Relaxed structures from a DFT study of the reaction O-Y(MeCp)2* + O3 → O-Y(MeCp)(MeCpO3)* (oxidant's insertion; following O-H* + Y(MeCp)3 → O-Y(MeCp)2* + MeCpH; the grafted Y is bonded to one O and one OH of the surface) on α-cristobalite SiO2(101) with 4.9 single silanols per nm²

They can include metastable forms and reference structures, such as a clean host or a free molecule. Learned potentials proposed many of the starting structures, and made any amorphous part.

A slab (C12H29O67Si32Y), relaxed in r2SCAN+rVV10 with the first 40 atoms held:
141
Lattice="12.8567 0 0 -2.0524 12.6918 0 0 0 27.5" pbc="T T F"
H 7.08 2.814 6
H 3.353 5.987 6
H -0.375 9.16 6
H 8.755 12.333 6
H 1.73 0.184 6.474
H 10.859 3.357 6.474
H 7.132 6.53 6.474
H 3.405 9.703 6.474
O 5.86 1.102 7.332
O 2.133 4.275 7.332
O 11.262 7.448 7.332
O 7.535 10.621 7.332
Si 6.589 2.542 7.355
Si 2.862 5.715 7.355
Si -0.866 8.888 7.355
Si 8.264 12.061 7.355
Si 2.254 0.294 7.843
O 9.266 0.518 7.774
Si 11.383 3.467 7.843
O 5.539 3.691 7.774
Si 7.656 6.64 7.843
O 1.812 6.864 7.774
Si 3.929 9.813 7.843
O 10.942 10.037 7.774
O 0 2.816 7.898
O 9.129 5.989 7.898
O 5.402 9.162 7.898
O 1.675 12.335 7.898
Si 5.232 0.017 8.345
O 2.383 1.84 8.29
Si 1.505 3.19 8.345
O 11.512 5.013 8.29
Si 10.634 6.363 8.345
O 7.785 8.186 8.29
Si 6.907 9.536 8.345
O 4.058 11.358 8.29
O 7.806 2.577 8.414
O 4.078 5.75 8.414
O 0.351 8.923 8.414
O 9.48 12.096 8.414
Si 9.104 1.719 8.851
O 10.407 2.673 8.866
Si 5.374 4.892 8.853
O 6.681 5.843 8.866
Si 1.654 8.066 8.853
O 2.954 9.024 8.862
Si 10.779 11.239 8.859
O -0.775 12.194 8.862
O 5.249 0.634 9.844
O 1.527 3.847 9.807
O 10.611 6.97 9.845
O 6.974 10.217 9.796
O 8.897 1.142 10.348
O 5.148 4.329 10.35
O 1.506 7.486 10.355
O 10.588 10.691 10.368
O 5.563 8.468 11.142
Si 6.294 9.911 11.209
Si 4.565 0.417 11.292
O 0.054 2.225 11.264
Si 0.861 3.633 11.251
Si 10.029 6.774 11.342
O 1.679 11.73 11.274
O 9.273 5.345 11.436
O 5.204 11.069 11.521
O 3.616 1.669 11.64
O -0.136 4.856 11.564
O 9.012 7.984 11.695
Si 9.395 1.319 11.877
Si 5.682 4.514 11.868
Si 1.979 7.744 11.883
Si 11.067 10.903 11.906
O 7.142 3.856 12.014
O 10.874 0.718 12.083
O 3.473 7.184 12.171
O 2.053 9.31 12.24
O -0.338 10.258 12.153
O 9.483 2.862 12.325
O 2.049 3.667 12.339
O 5.824 6.078 12.254
Si 5.045 7.483 12.328
O -1.656 12.474 12.282
O 5.748 0.358 12.424
Si 12.407 1.15 12.373
O 11.245 6.844 12.405
O 7.421 9.993 12.352
Si 1.201 10.684 12.435
Si 8.648 4.248 12.458
Si 5.028 12.185 12.664
O 8.358 0.46 12.803
Si 3.349 2.811 12.764
Si -0.313 5.939 12.759
Si 8.737 9.147 12.798
O 4.651 3.764 12.867
O 0.965 6.939 12.851
O 10.001 10.154 12.867
O 5.371 8.248 13.745
O -0.179 1.776 13.855
O 1.495 11.309 13.872
H -0.435 2.695 14.017
O 8.611 4.765 13.979
H 6.302 8.197 14.036
H 5.119 10.401 14.019
O -0.517 5.07 14.106
O 4.763 11.308 14.076
O 3.053 2.162 14.218
O 8.288 8.543 14.227
H 2.131 1.895 14.335
H 9.341 5.245 14.4
H 3.031 8.214 14.535
H 8.893 7.915 14.71
H -0.714 5.568 14.934
H 5.326 1.893 15.141
H 7.946 1.389 15.184
O 9.907 6.795 15.313
H 0.586 8.946 15.398
C 2.809 8.671 15.484
Y 2.825 11.339 15.487
C 5.333 1.218 15.984
C 1.506 9.053 15.952
H 6.412 12.615 16.017
C 7.899 0.851 16.13
O 10.842 7.392 16.065
O -0.911 6.715 16.211
C 6.485 0.611 16.548
H 4.799 8.744 16.459
C 3.742 8.968 16.488
H 3.18 1.153 16.561
C 4.192 0.825 16.74
H 8.414 1.46 16.877
C 1.65 9.573 17.236
C 3.032 9.472 17.613
C 4.001 12.529 17.641
C 2.583 12.674 17.77
H 0.851 9.905 17.883
H 4.645 11.973 18.305
H 1.968 12.244 18.545
C 3.57 9.617 18.989
H 4.654 9.724 18.991
H 3.127 10.457 19.526
H 3.331 8.714 19.562

A slab (C12H29O67Si32Y, net moment 1.6 μB), relaxed in r2SCAN+rVV10 with the first 40 atoms held:
141
Lattice="12.8567 0 0 -2.0524 12.6918 0 0 0 27.5" pbc="T T F"
H 7.08 2.814 6
H 3.353 5.987 6
H -0.375 9.16 6
H 8.755 12.333 6
H 1.73 0.184 6.474
H 10.859 3.357 6.474
H 7.132 6.53 6.474
H 3.405 9.703 6.474
O 5.86 1.102 7.332
O 2.133 4.275 7.332
O 11.262 7.448 7.332
O 7.535 10.621 7.332
Si 6.589 2.542 7.355
Si 2.862 5.715 7.355
Si -0.866 8.888 7.355
Si 8.264 12.061 7.355
Si 2.254 0.294 7.843
O 9.266 0.518 7.774
Si 11.383 3.467 7.843
O 5.539 3.691 7.774
Si 7.656 6.64 7.843
O 1.812 6.864 7.774
Si 3.929 9.813 7.843
O 10.942 10.037 7.774
O 0 2.816 7.898
O 9.129 5.989 7.898
O 5.402 9.162 7.898
O 1.675 12.335 7.898
Si 5.232 0.017 8.345
O 2.383 1.84 8.29
Si 1.505 3.19 8.345
O 11.512 5.013 8.29
Si 10.634 6.363 8.345
O 7.785 8.186 8.29
Si 6.907 9.536 8.345
O 4.058 11.358 8.29
O 7.806 2.577 8.414
O 4.078 5.75 8.414
O 0.351 8.923 8.414
O 9.48 12.096 8.414
Si 9.105 1.721 8.85
O 10.408 2.674 8.866
Si 5.371 4.891 8.851
O 6.68 5.841 8.867
Si 1.654 8.065 8.855
O 2.954 9.024 8.862
Si 10.781 11.24 8.856
O -0.775 12.196 8.861
O 5.253 0.635 9.844
O 1.544 3.851 9.802
O 6.971 10.198 9.807
O 10.609 6.961 9.851
O 5.117 4.323 10.342
O 8.907 1.15 10.351
O 1.502 7.49 10.358
O 10.596 10.694 10.365
Si 0.865 3.652 11.241
O 5.543 8.458 11.158
Si 6.29 9.892 11.221
Si 4.57 0.412 11.29
O 0.047 2.25 11.254
Si 10.014 6.761 11.344
O 1.699 11.716 11.272
O 9.232 5.344 11.419
O -0.112 4.892 11.532
O 5.211 11.062 11.534
O 3.607 1.653 11.639
O 9.017 7.991 11.692
Si 9.405 1.332 11.879
Si 5.665 4.495 11.854
Si 1.964 7.734 11.893
Si 11.076 10.922 11.899
O 7.125 3.834 11.96
O 10.885 0.736 12.093
O 3.456 7.165 12.18
O -0.332 10.273 12.16
O 9.482 2.874 12.337
O 2.048 3.669 12.335
O 5.81 6.057 12.25
Si 5.028 7.459 12.335
O 2.049 9.3 12.257
O -1.644 12.495 12.265
O 5.756 0.361 12.423
Si 12.42 1.171 12.367
Si 8.615 4.243 12.443
O 11.212 6.805 12.427
O 7.408 9.958 12.377
Si 1.211 10.681 12.439
Si 5.04 12.194 12.661
O 8.369 0.466 12.798
Si 3.338 2.798 12.76
Si -0.326 5.928 12.767
Si 8.757 9.151 12.8
O 4.649 3.74 12.866
O 0.942 6.941 12.86
O 10 10.182 12.854
O -0.149 1.8 13.845
O 5.355 8.206 13.762
O 8.522 4.785 13.949
O 1.513 11.319 13.871
H -0.37 2.732 13.994
O -0.485 5.021 14.091
H 6.275 8.121 14.068
H 5.149 10.441 14.057
O 4.781 11.343 14.091
O 3.023 2.145 14.209
H 2.092 1.905 14.32
O 8.371 8.556 14.253
H 9.263 4.791 14.586
H 3.014 8.301 14.577
H 11.692 5.234 14.779
H 9.079 8.12 14.782
H 7.893 1.555 15.082
H 5.27 2.003 15.122
O 10.43 7.321 15.471
C 2.833 8.769 15.53
H 0.609 9.044 15.532
Y 2.844 11.427 15.478
H 8.49 0.13 15.934
O 10.407 5.136 15.884
C 7.891 1.036 16.04
C 5.314 1.327 15.963
C 1.552 9.158 16.047
O 9.933 6.349 16.197
H 4.863 8.858 16.419
C 6.497 0.75 16.496
C 3.809 9.083 16.49
H 3.179 1.211 16.597
C 4.203 0.907 16.748
H 8.397 1.683 16.76
C 1.75 9.693 17.317
C 3.151 9.602 17.635
C 4.063 12.663 17.601
C 4.697 0.083 17.77
H 0.981 10.036 17.993
H 4.739 12.127 18.25
H 2.065 12.339 18.569
H 4.827 9.875 18.942
C 3.744 9.762 18.987
H 3.32 10.605 19.535
H 3.536 8.863 19.576

A slab (C12H29O67Si32Y), relaxed in r2SCAN+rVV10 with the first 40 atoms held:
141
Lattice="12.8567 0 0 -2.0524 12.6918 0 0 0 27.5" pbc="T T F"
H 7.08 2.814 6
H 3.353 5.987 6
H -0.375 9.16 6
H 8.755 12.333 6
H 1.73 0.184 6.474
H 10.859 3.357 6.474
H 7.132 6.53 6.474
H 3.405 9.703 6.474
O 5.86 1.102 7.332
O 2.133 4.275 7.332
O 11.262 7.448 7.332
O 7.535 10.621 7.332
Si 6.589 2.542 7.355
Si 2.862 5.715 7.355
Si -0.866 8.888 7.355
Si 8.264 12.061 7.355
Si 2.254 0.294 7.843
O 9.266 0.518 7.774
Si 11.383 3.467 7.843
O 5.539 3.691 7.774
Si 7.656 6.64 7.843
O 1.812 6.864 7.774
Si 3.929 9.813 7.843
O 10.942 10.037 7.774
O 0 2.816 7.898
O 9.129 5.989 7.898
O 5.402 9.162 7.898
O 1.675 12.335 7.898
Si 5.232 0.017 8.345
O 2.383 1.84 8.29
Si 1.505 3.19 8.345
O 11.512 5.013 8.29
Si 10.634 6.363 8.345
O 7.785 8.186 8.29
Si 6.907 9.536 8.345
O 4.058 11.358 8.29
O 7.806 2.577 8.414
O 4.078 5.75 8.414
O 0.351 8.923 8.414
O 9.48 12.096 8.414
Si 9.105 1.721 8.851
O 10.408 2.673 8.866
Si 5.371 4.891 8.851
O 6.68 5.841 8.867
Si 1.654 8.065 8.855
O 2.954 9.024 8.862
Si 10.78 11.24 8.856
O -0.775 12.195 8.861
O 5.253 0.636 9.843
O 1.544 3.849 9.803
O 6.973 10.198 9.807
O 10.609 6.96 9.851
O 5.119 4.324 10.342
O 8.906 1.151 10.352
O 1.501 7.49 10.358
O 10.593 10.693 10.363
Si 0.865 3.652 11.242
O 5.543 8.459 11.157
Si 6.292 9.892 11.222
Si 4.57 0.413 11.289
O 0.043 2.252 11.255
Si 10.015 6.761 11.345
O 1.698 11.718 11.267
O 9.235 5.343 11.421
O -0.109 4.895 11.532
O 5.214 11.062 11.533
O 3.608 1.655 11.64
O 9.018 7.991 11.692
Si 9.403 1.33 11.882
Si 5.666 4.496 11.855
Si 1.964 7.736 11.891
Si 11.076 10.922 11.896
O 7.126 3.837 11.962
O 10.883 0.735 12.095
O 3.456 7.165 12.179
O -0.333 10.271 12.152
O 9.481 2.872 12.34
O 2.048 3.667 12.336
O 5.811 6.059 12.251
Si 5.028 7.46 12.334
O 2.051 9.303 12.252
O -1.644 12.495 12.261
O 5.755 0.359 12.422
Si 12.418 1.171 12.367
Si 8.616 4.244 12.445
O 11.214 6.807 12.427
O 7.409 9.955 12.379
Si 1.209 10.682 12.433
Si 5.037 12.191 12.663
O 8.367 0.465 12.802
Si 3.339 2.799 12.761
Si -0.324 5.93 12.768
Si 8.759 9.151 12.8
O 4.649 3.742 12.866
O 0.943 6.945 12.861
O 10.001 10.183 12.853
O -0.149 1.796 13.846
O 5.353 8.208 13.762
O 1.507 11.32 13.865
H -0.37 2.728 13.997
O 8.523 4.787 13.952
O -0.483 5.023 14.091
H 6.27 8.119 14.072
H 5.147 10.433 14.051
O 4.775 11.334 14.089
O 3.029 2.147 14.211
H 2.1 1.901 14.323
O 8.381 8.556 14.255
H 9.265 4.805 14.587
H 3.016 8.259 14.566
H 11.699 5.244 14.782
H 9.096 8.136 14.786
H 7.909 1.47 15.12
H 5.285 1.959 15.131
O 10.462 7.353 15.483
C 2.81 8.728 15.514
H 0.587 9.01 15.455
Y 2.831 11.392 15.478
O 10.418 5.165 15.883
H 8.481 0.055 16.003
C 5.313 1.283 15.973
C 1.516 9.119 15.996
C 7.885 0.966 16.085
O 9.949 6.38 16.197
C 6.483 0.695 16.522
H 4.815 8.808 16.459
C 3.759 9.036 16.501
H 3.169 1.185 16.576
C 4.188 0.872 16.742
H 8.383 1.621 16.804
C 1.68 9.651 17.272
C 3.07 9.555 17.629
C 4.026 12.608 17.619
C 4.659 0.04 17.768
H 0.891 9.994 17.926
H 4.688 12.064 18.275
H 2.01 12.298 18.555
C 3.628 9.711 18.997
H 4.713 9.808 18.982
H 3.201 10.561 19.531
H 3.39 8.817 19.583

A slab (C12H29O67Si32Y), relaxed in r2SCAN+rVV10 with the first 40 atoms held:
141
Lattice="12.8567 0 0 -2.0524 12.6918 0 0 0 27.5" pbc="T T F"
H 7.08 2.814 6
H 3.353 5.987 6
H -0.375 9.16 6
H 8.755 12.333 6
H 1.73 0.184 6.474
H 10.859 3.357 6.474
H 7.132 6.53 6.474
H 3.405 9.703 6.474
O 5.86 1.102 7.332
O 2.133 4.275 7.332
O 11.262 7.448 7.332
O 7.535 10.621 7.332
Si 6.589 2.542 7.355
Si 2.862 5.715 7.355
Si -0.866 8.888 7.355
Si 8.264 12.061 7.355
Si 2.254 0.294 7.843
O 9.266 0.518 7.774
Si 11.383 3.467 7.843
O 5.539 3.691 7.774
Si 7.656 6.64 7.843
O 1.812 6.864 7.774
Si 3.929 9.813 7.843
O 10.942 10.037 7.774
O 0 2.816 7.898
O 9.129 5.989 7.898
O 5.402 9.162 7.898
O 1.675 12.335 7.898
Si 5.232 0.017 8.345
O 2.383 1.84 8.29
Si 1.505 3.19 8.345
O 11.512 5.013 8.29
Si 10.634 6.363 8.345
O 7.785 8.186 8.29
Si 6.907 9.536 8.345
O 4.058 11.358 8.29
O 7.806 2.577 8.414
O 4.078 5.75 8.414
O 0.351 8.923 8.414
O 9.48 12.096 8.414
Si 9.102 1.717 8.853
O 10.407 2.67 8.868
Si 5.378 4.892 8.86
O 6.68 5.847 8.864
Si 1.653 8.071 8.851
O 2.957 9.021 8.861
Si 10.779 11.237 8.856
O -0.778 12.195 8.861
O 5.283 0.64 9.83
O 1.468 3.828 9.827
O 10.644 6.993 9.828
O 6.966 10.203 9.806
O 8.872 1.134 10.345
O 5.194 4.34 10.372
O 1.481 7.533 10.364
O 10.588 10.655 10.35
O 5.512 8.481 11.145
Si 6.268 9.912 11.216
O 1.646 11.757 11.224
Si 4.558 0.427 11.251
Si 0.83 3.646 11.3
O 9.227 5.319 11.281
Si 9.991 6.752 11.28
O 0.038 2.234 11.362
O 3.614 1.701 11.53
O 5.199 11.085 11.53
O 8.949 7.953 11.599
O -0.151 4.879 11.651
Si 9.354 1.307 11.881
Si 5.651 4.541 11.917
Si 1.926 7.822 11.894
Si 11.05 10.885 11.889
O 10.824 0.693 12.085
O 7.129 3.957 12.178
O 3.404 7.222 12.183
O -0.347 10.273 12.171
O -1.702 12.456 12.236
O 9.45 2.862 12.293
O 5.741 6.109 12.303
Si 4.972 7.519 12.339
O 2.045 9.386 12.265
O 5.712 0.37 12.407
Si 12.348 1.122 12.415
O 2.048 3.685 12.362
Si 8.689 4.28 12.411
O 11.142 6.82 12.406
O 7.395 9.952 12.372
Si 1.18 10.76 12.439
Si 3.327 2.768 12.715
Si 8.724 9.093 12.728
Si 4.98 12.188 12.685
O 8.306 0.477 12.819
Si -0.361 6.007 12.804
O 0.874 7.055 12.846
O 9.982 10.097 12.828
O 4.613 3.746 12.871
O 5.295 8.307 13.747
O 1.458 11.486 13.834
O 12.413 1.682 13.93
O 8.946 4.938 13.879
H 5.028 10.378 13.995
H 3.133 1.003 14.065
O 2.941 1.953 14.064
H 6.214 8.222 14.053
O 8.336 8.385 14.149
O 4.692 11.293 14.073
H 0.378 2.074 14.242
H 9.847 4.863 14.223
O -0.603 5.294 14.224
H 8.759 7.545 14.358
H 2.953 8.158 14.416
H 5.307 1.782 15.115
H -0.239 5.684 15.054
H 0.453 8.922 15.068
H 7.903 1.13 15.295
C 2.635 8.541 15.367
Y 2.744 11.227 15.547
C 1.319 8.968 15.71
C 5.234 1.114 15.962
O 2.179 6.304 15.975
C 7.773 0.675 16.277
H 6.278 12.427 16.286
H 3.053 1.129 16.424
H 4.533 8.542 16.537
C 3.489 8.814 16.472
C 6.328 0.488 16.608
O 0.096 6.277 16.641
C 4.045 0.772 16.655
H 8.245 1.337 17.008
O 1.371 6.295 16.957
C 1.357 9.42 17.034
C 2.693 9.277 17.531
H 0.509 9.75 17.618
C 3.753 12.432 17.688
C 2.347 12.613 17.723
H 4.34 11.853 18.387
H 1.667 12.199 18.452
C 3.115 9.438 18.951
H 4.199 9.494 19.039
H 2.679 10.321 19.42
H 2.784 8.571 19.531

A slab (C12H29O67Si32Y), relaxed in r2SCAN+rVV10 with the first 40 atoms held:
141
Lattice="12.8567 0 0 -2.0524 12.6918 0 0 0 27.5" pbc="T T F"
H 7.08 2.814 6
H 3.353 5.987 6
H -0.375 9.16 6
H 8.755 12.333 6
H 1.73 0.184 6.474
H 10.859 3.357 6.474
H 7.132 6.53 6.474
H 3.405 9.703 6.474
O 5.86 1.102 7.332
O 2.133 4.275 7.332
O 11.262 7.448 7.332
O 7.535 10.621 7.332
Si 6.589 2.542 7.355
Si 2.862 5.715 7.355
Si -0.866 8.888 7.355
Si 8.264 12.061 7.355
Si 2.254 0.294 7.843
O 9.266 0.518 7.774
Si 11.383 3.467 7.843
O 5.539 3.691 7.774
Si 7.656 6.64 7.843
O 1.812 6.864 7.774
Si 3.929 9.813 7.843
O 10.942 10.037 7.774
O 0 2.816 7.898
O 9.129 5.989 7.898
O 5.402 9.162 7.898
O 1.675 12.335 7.898
Si 5.232 0.017 8.345
O 2.383 1.84 8.29
Si 1.505 3.19 8.345
O 11.512 5.013 8.29
Si 10.634 6.363 8.345
O 7.785 8.186 8.29
Si 6.907 9.536 8.345
O 4.058 11.358 8.29
O 7.806 2.577 8.414
O 4.078 5.75 8.414
O 0.351 8.923 8.414
O 9.48 12.096 8.414
Si 9.106 1.721 8.845
Si 10.776 11.237 8.848
O 10.408 2.674 8.866
Si 5.378 4.896 8.853
O 6.682 5.846 8.864
Si 1.646 8.065 8.856
O 2.956 9.014 8.863
O -0.776 12.192 8.864
O 5.285 0.625 9.849
O 1.541 3.807 9.837
O 10.635 7 9.827
O 6.968 10.161 9.828
O 8.907 1.137 10.338
O 1.422 7.494 10.349
O 10.535 10.661 10.332
O 5.186 4.344 10.36
O 0.065 2.137 11.228
O 5.53 8.455 11.217
O 1.772 11.594 11.17
Si 4.584 0.315 11.269
Si 0.877 3.537 11.279
O 9.238 5.323 11.277
Si 10.006 6.751 11.29
Si 6.32 9.863 11.265
O 3.585 1.531 11.633
O -0.122 4.747 11.639
O 5.275 11.066 11.581
O 8.981 7.94 11.664
Si 11.082 10.837 11.844
Si 9.415 1.34 11.859
Si 5.677 4.531 11.892
Si 1.928 7.681 11.879
O 3.406 7.042 12.025
O -0.322 10.171 11.974
O 10.872 0.697 12.085
O 7.147 3.904 12.104
O -1.631 12.404 12.231
Si 12.42 1.07 12.344
O 9.521 2.893 12.263
O 5.763 6.077 12.349
O 2.047 9.231 12.3
O 2.038 3.491 12.411
Si 8.691 4.276 12.39
O 11.196 6.762 12.38
Si 4.927 7.464 12.354
O 7.447 9.902 12.416
Si 1.189 10.616 12.362
O 5.725 0.295 12.459
Si 3.394 2.682 12.747
Si 5.077 12.204 12.688
O 8.348 0.549 12.799
O 4.638 3.706 12.825
Si -0.361 5.887 12.768
O 0.922 6.864 12.849
Si 8.798 9.081 12.81
O 10.042 10.105 12.835
O 5.112 8.288 13.738
O 1.337 11.376 13.741
O -0.242 1.74 13.82
O 8.835 4.905 13.877
O 3.248 1.908 14.185
H 9.728 5.055 14.212
O -0.733 5.181 14.186
H 5.052 10.528 14.204
O 4.824 11.473 14.156
H 0.554 1.475 14.29
O 8.691 8.458 14.294
H -0.372 4.306 14.355
H 8.084 7.728 14.44
H 4.779 7.935 14.596
H 2.965 9.346 14.753
H 3.536 2.393 14.964
Y 2.739 12.04 15.183
H 7.988 1.662 15.398
H 0.61 9.613 15.839
C 2.852 9.683 15.791
H 5.458 2.567 15.883
H 8.464 0.122 16.116
O 4.419 7.787 16.248
C 7.929 1.055 16.304
C 5.401 1.634 16.431
C 1.535 9.378 16.359
C 6.513 0.806 16.714
O 3.435 6.768 16.689
C 3.832 9.021 16.737
H 4.713 9.601 17.026
C 4.258 1.09 17.076
H 3.262 1.514 17.099
H 8.469 1.591 17.089
C 3.995 12.434 17.519
C 1.584 8.836 17.589
C 2.61 12.607 17.748
H 4.611 11.641 17.917
O 3.294 7.12 18.039
C 2.993 8.553 17.989
H 0.745 8.59 18.225
H 1.968 11.951 18.32
C 3.434 9.081 19.336
H 3.284 10.16 19.378
H 4.487 8.857 19.513
H 2.84 8.628 20.13

A slab (C12H29O67Si32Y), relaxed in r2SCAN+rVV10 with the first 40 atoms held:
141
Lattice="12.8567 0 0 -2.0524 12.6918 0 0 0 27.5" pbc="T T F"
H 7.08 2.814 6
H 3.353 5.987 6
H -0.375 9.16 6
H 8.755 12.333 6
H 1.73 0.184 6.474
H 10.859 3.357 6.474
H 7.132 6.53 6.474
H 3.405 9.703 6.474
O 5.86 1.102 7.332
O 2.133 4.275 7.332
O 11.262 7.448 7.332
O 7.535 10.621 7.332
Si 6.589 2.542 7.355
Si 2.862 5.715 7.355
Si -0.866 8.888 7.355
Si 8.264 12.061 7.355
Si 2.254 0.294 7.843
O 9.266 0.518 7.774
Si 11.383 3.467 7.843
O 5.539 3.691 7.774
Si 7.656 6.64 7.843
O 1.812 6.864 7.774
Si 3.929 9.813 7.843
O 10.942 10.037 7.774
O 0 2.816 7.898
O 9.129 5.989 7.898
O 5.402 9.162 7.898
O 1.675 12.335 7.898
Si 5.232 0.017 8.345
O 2.383 1.84 8.29
Si 1.505 3.19 8.345
O 11.512 5.013 8.29
Si 10.634 6.363 8.345
O 7.785 8.186 8.29
Si 6.907 9.536 8.345
O 4.058 11.358 8.29
O 7.806 2.577 8.414
O 4.078 5.75 8.414
O 0.351 8.923 8.414
O 9.48 12.096 8.414
Si 9.107 1.72 8.85
Si 10.778 11.238 8.848
O 10.408 2.675 8.865
Si 5.375 4.891 8.861
O 6.68 5.843 8.865
Si 1.647 8.068 8.857
O 2.958 9.014 8.863
O -0.775 12.193 8.863
O 5.299 0.624 9.842
O 1.519 3.84 9.819
O 10.626 6.999 9.828
O 6.978 10.153 9.829
O 10.553 10.664 10.336
O 8.921 1.144 10.35
O 5.166 4.336 10.369
O 1.421 7.541 10.367
O 0.053 2.185 11.231
O 5.515 8.46 11.222
O 1.741 11.636 11.195
Si 4.588 0.344 11.258
Si 0.852 3.594 11.263
O 9.189 5.345 11.276
Si 9.973 6.766 11.283
Si 6.309 9.869 11.258
O 5.268 11.084 11.54
O 3.592 1.573 11.568
O -0.145 4.805 11.623
O 8.959 7.972 11.642
Si 9.401 1.359 11.881
Si 5.625 4.505 11.917
Si 1.904 7.737 11.902
Si 11.059 10.88 11.858
O 10.868 0.75 12.141
O 7.108 3.912 12.131
O 3.378 7.101 12.067
O -0.344 10.225 12.054
O -1.647 12.451 12.214
O 9.479 2.916 12.279
O 5.732 0.307 12.436
Si 12.42 1.126 12.365
O 2.031 3.576 12.37
Si 8.649 4.299 12.398
O 5.702 6.058 12.358
O 11.15 6.787 12.387
Si 4.918 7.47 12.364
O 2.021 9.286 12.353
O 7.416 9.915 12.429
Si 1.17 10.678 12.399
Si 3.325 2.676 12.724
Si 5.066 12.203 12.67
O 8.342 0.539 12.81
Si -0.392 5.932 12.766
Si 8.778 9.099 12.802
O 10 10.152 12.831
O 4.601 3.662 12.854
O 0.88 6.926 12.856
O -0.206 1.786 13.836
O 5.155 8.281 13.751
O 1.353 11.462 13.781
O 8.814 4.956 13.874
H 3.044 0.902 14.025
O 2.95 1.867 14.092
H 5.198 10.457 14.082
O 4.84 11.365 14.1
H 0.708 1.784 14.153
H 9.714 5.055 14.21
O -0.759 5.23 14.185
O 8.685 8.447 14.274
H -0.326 4.402 14.413
H 8.243 7.599 14.373
H 4.942 7.836 14.605
H 3.013 8.867 14.813
Y 2.826 11.491 15.334
H 7.633 1.515 15.572
H 4.966 2.014 15.85
H 0.633 8.85 15.885
C 2.86 9.151 15.865
O 4.651 7.444 16.237
H 8.311 0.1 16.379
C 1.576 8.677 16.397
C 7.628 0.942 16.501
C 5.041 1.138 16.479
O 3.779 6.285 16.57
C 3.903 8.549 16.791
C 6.245 0.501 16.866
H 2.911 0.728 16.999
C 3.955 0.459 17.087
H 4.691 9.219 17.147
H 8.044 1.588 17.279
C 1.677 8.05 17.58
C 3.841 12.111 17.71
C 2.432 12.083 17.848
O 3.57 6.512 17.937
C 3.105 7.9 17.986
H 0.866 7.668 18.183
H 4.538 11.432 18.183
H 1.862 11.368 18.424
C 3.467 8.386 19.371
H 3.214 9.442 19.467
H 4.533 8.252 19.561
H 2.904 7.834 20.125

A slab (C12H29O67Si32Y), relaxed in r2SCAN+rVV10 with the first 40 atoms held:
141
Lattice="12.8567 0 0 -2.0524 12.6918 0 0 0 27.5" pbc="T T F"
H 7.08 2.814 6
H 3.353 5.987 6
H -0.375 9.16 6
H 8.755 12.333 6
H 1.73 0.184 6.474
H 10.859 3.357 6.474
H 7.132 6.53 6.474
H 3.405 9.703 6.474
O 5.86 1.102 7.332
O 2.133 4.275 7.332
O 11.262 7.448 7.332
O 7.535 10.621 7.332
Si 6.589 2.542 7.355
Si 2.862 5.715 7.355
Si -0.866 8.888 7.355
Si 8.264 12.061 7.355
Si 2.254 0.294 7.843
O 9.266 0.518 7.774
Si 11.383 3.467 7.843
O 5.539 3.691 7.774
Si 7.656 6.64 7.843
O 1.812 6.864 7.774
Si 3.929 9.813 7.843
O 10.942 10.037 7.774
O 0 2.816 7.898
O 9.129 5.989 7.898
O 5.402 9.162 7.898
O 1.675 12.335 7.898
Si 5.232 0.017 8.345
O 2.383 1.84 8.29
Si 1.505 3.19 8.345
O 11.512 5.013 8.29
Si 10.634 6.363 8.345
O 7.785 8.186 8.29
Si 6.907 9.536 8.345
O 4.058 11.358 8.29
O 7.806 2.577 8.414
O 4.078 5.75 8.414
O 0.351 8.923 8.414
O 9.48 12.096 8.414
Si 10.777 11.237 8.848
Si 9.108 1.72 8.85
O 10.408 2.676 8.865
Si 5.377 4.894 8.857
O 6.682 5.845 8.865
Si 1.646 8.065 8.853
O 2.955 9.016 8.864
O -0.776 12.193 8.863
O 1.519 3.843 9.815
O 10.635 7.005 9.825
O 6.993 10.16 9.824
O 5.255 0.619 9.857
O 1.423 7.491 10.343
O 10.551 10.653 10.331
O 8.929 1.145 10.352
O 5.184 4.346 10.368
O 0.08 2.162 11.228
O 5.504 8.477 11.194
Si 6.317 9.873 11.248
O 1.72 11.65 11.243
Si 4.575 0.352 11.3
Si 0.852 3.585 11.255
O 9.227 5.332 11.269
Si 9.992 6.763 11.282
O 5.284 11.094 11.526
O -0.167 4.781 11.613
O 8.963 7.954 11.644
O 3.617 1.589 11.69
Si 9.423 1.351 11.881
Si 5.666 4.541 11.904
Si 1.923 7.689 11.871
Si 11.069 10.853 11.851
O 3.401 7.055 12.033
O -0.341 10.178 12.032
O 10.888 0.74 12.137
O 7.138 3.923 12.123
O -1.63 12.423 12.206
O 9.501 2.906 12.286
O 5.764 6.096 12.333
Si 4.926 7.478 12.337
O 2.044 9.243 12.278
Si 12.447 1.102 12.362
O 2.033 3.601 12.357
Si 8.682 4.296 12.395
O 11.171 6.79 12.384
O 7.419 9.9 12.424
Si 1.175 10.618 12.399
O 5.742 0.291 12.461
Si 5.086 12.196 12.67
O 8.359 0.536 12.811
Si 3.345 2.765 12.773
Si -0.383 5.913 12.757
O 0.907 6.882 12.84
Si 8.781 9.085 12.8
O 10.004 10.135 12.826
O 4.634 3.735 12.857
O 5.128 8.308 13.72
O -0.172 1.76 13.831
O 1.364 11.29 13.825
O 8.849 4.958 13.869
H 5.175 10.42 14.059
O 4.868 11.348 14.095
H 0.736 1.727 14.164
O 2.924 2.159 14.222
H 9.752 5.053 14.202
O -0.755 5.212 14.176
O 8.683 8.435 14.273
H -0.318 4.387 14.405
H 8.274 7.57 14.365
H 4.949 7.873 14.586
H 3.574 1.695 14.761
H 3.043 8.942 14.888
Y 2.845 11.571 15.29
H 7.842 1.482 15.454
H 5.243 2.211 15.732
C 2.961 9.263 15.937
H 0.739 8.98 16.108
H 8.409 0.051 16.316
C 5.216 1.31 16.334
O 4.758 7.554 16.258
C 7.784 0.941 16.4
C 1.711 8.819 16.566
O 3.909 6.417 16.7
C 6.371 0.603 16.756
C 4.058 8.689 16.816
H 3.056 1.081 16.887
C 4.078 0.735 16.965
H 4.873 9.364 17.092
H 8.229 1.582 17.166
C 3.885 12.279 17.637
C 1.885 8.238 17.764
C 2.477 12.354 17.764
O 3.791 6.705 18.068
C 3.334 8.095 18.085
H 4.53 11.572 18.142
H 1.112 7.883 18.432
H 1.856 11.703 18.364
C 3.782 8.636 19.424
H 4.861 8.533 19.544
H 3.508 9.689 19.503
H 3.284 8.099 20.233
